Calculated properties

Within AMSET without the carriers' screening of phonons (r2SCAN's bands fitted to HSE06's, with spin-orbit coupling), SrBiSe2F [P21/m] (temperature: 900, bands: hse06, carriers: electrons, doping: 19) is found to have a Fröhlich scattering rate for electrons in the pristine material at 900 K of 292.6 per ps and a Seebeck coefficient calculated with AMSET at 900 K and an electron concentration of 10¹⁹ cm⁻³ of -311 uV/K.